First-principles data

SevenNet-0+D3(BJ) (machine-learned potential) predicts that YCuSTe [P21/c] has a bulk modulus of 75 GPa.
r2SCAN gives LiCa2Y3S6 [C2/m] a bulk modulus of 70 GPa.
PET-MAD-S 1.6 (machine-learned potential) gives In3Ga2AlP4Sb2 [Cm] a bulk modulus of 59 GPa.
PET-OMat-S (machine-learned potential) predicts that Pd5PtGe3 [Amm2] has a bulk modulus of 151 GPa.
SevenNet-l3i5 (machine-learned potential) gives La4Ni3Pt3Mn2Si8 [C2] a bulk modulus of 105 GPa.
MACE-MPA-0 (machine-learned potential) predicts that CoPtNi2 [I-4m2] has a bulk modulus of 224 GPa.
PET-OMAD-S (machine-learned potential) gives In4CuPt2 [#166] a bulk modulus of 92 GPa.
r2SCAN predicts that TlNi3O6 [C2/m] has a bulk modulus of 69 GPa.